First-principles data

SevenNet-0 (machine-learned potential) run on tetragonal CdSnS₂ (space group P4/mmm, #123) finished: volume per atom = 23 Å³/atom
PET-OMat-S+D3(BJ) (machine-learned potential) run on tetragonal MgCdS₂ (space group P4̄m2, #115) finished: volume per atom = 24 Å³/atom
HISS run on orthorhombic K₂P₂SO₅ (space group Imm2, #44) finished: calculated energy gap = 6.2 eV
PET-MAD-S 1.6 (machine-learned potential) run on hexagonal LaTeF (space group P6₃/mmc, #194) (remark: without LO-TO splitting) finished: top zone-centre optical mode = 248 cm^-1